amorphous AlBSiGeOx (Al:B:Si:Ge = 36:25:22:17) | r2SCAN+rVV10 (remark: a learned potential made the glass) | mass density ρm 2.702 g cm⁻³ | tensile modulus 60.483 GPa | average coordination number of the cations 3.889 | bond length (mean) 1.664 Å | energy of formation from the elements -2.668 eV atom⁻¹
amorphous Si22Se68S10 | r2SCAN with HSE06's shift (remark: a learned potential made the glass) | n(1550 nm) 2.193